Calculated properties

Task: estimate the r2SCAN+D3(BJ) result for a V_H^0 center in SrH2S2 [No. 164] (45-atom cell).
Answer: calculated widest gap near the Fermi level 2.989 eV and calculated gap between filled and empty levels 0.722 eV

Q: What does SevenNet-l3i5 (machine-learned potential) give for rhenium at the tin position in SnSb$_{2}$Te$_{4}$ [R$\bar{3}$m] (1 of 4 replaced) (remark: doubtful: it includes the strain energy of another functional's geometry)?
A: The substitution energy is 1.95 eV.

Q: What does DFT (PBEsol) give for a Sn_Si^0 center (site 11 of 12) in ordered Sn0.1875Ge0.0625Si0.75 [No. 8] (32-atom cell) (remark: doubtful: it relaxed to a cell whose proportions differ from the given one's by over 8%)?
A: The density of states within about 0.4 eV of the Fermi level is 0.147 states/eV per atom.

Q: What does sX-LDA give for a (11-20)-oriented surface of ordered Ga0.25Al0.75As0.25Sb0.75 [No. 156] (8.5 Å film)?
A: The electron affinity is 3.97 eV.

Q: What does DFT (r2SCAN) give for a (10-10)-oriented surface of NiAs-type barium oxide [No. 194] (13.0 Å film)?
A: The ionization energy is 1.83 eV.
Experiment gives BaO (Fm-3m) an ionisation energy of 5 eV (photoemission threshold).

Task: estimate the HISS result for a sheet of WNbS2Te2 (remark: doubtful).
Answer: work function 5.29 eV

Q: What does r2SCAN+SOC give for a V_Cu^0 center (next to 2 Cu, 3 In and 4 Sn) in SnIn3Cu4 [No. 25] (32-atom cell, from the pure elements) (remark: doubtful: it includes the strain energy of another functional's geometry)?
A: The formation energy is 0.35 eV.

Q: What does DFT (r2SCAN) give for a V_Rh^0 center in Ag7Rh [No. 225] (32-atom cell)?
A: The density of states within about 0.4 eV of the Fermi level is 0.386 states/eV per atom.

Task: estimate the HSE12 result for an In_Ag center in Ag2Ba [No. 65] (1 in 16).
Answer: density of states within about 0.4 eV of the Fermi level 0.410 states/eV per atom

Q: What does r2SCAN+SOC give for a (110)-oriented surface of Zn4AuPt3 [No. 123] (10.1 Å film)?
A: The work function is 4.79 eV.

Q: What does r2SCAN+rVV10 give for the (001) surface of NbNiAs [Pnma] (10.8 Å film)?
A: The work function is 4.11 eV.

Task: estimate the r2SCANh result for TbRbS2 [No. 166].
Answer: largest spin moment on one atom 5.850 μB

Q: What does DFT (r2SCAN) give for AgSO4 [I-4]?
A: The lattice constant a is 5.892 Å, the lattice constant c is 4.683 Å, the density is 4.165 g/cm³, the mean distance to the nearest neighbour is 1.600 Å and the shortest distance between two atoms is 1.483 Å.

Task: estimate the RS-DDH+SOC result for ordered IrI2.5Br0.5 [No. 8].
Answer: calculated band gap 2.23 eV

Task: estimate the MS-B86bl result for Pt4Rh4Mo [No. 139] (remark: doubtful: it includes the strain energy of another functional's geometry).
Answer: formation energy -0.21 eV per atom

Task: estimate the HSE03 result for the (100) surface of Rh4Ni3Ge [I4/mmm] (3.8 Å film).
Answer: density of states within about 0.2 eV of the Fermi level 0.369 states/eV per atom, spin polarisation near the Fermi level -40.76 % and largest spin moment on one atom 1.411 μB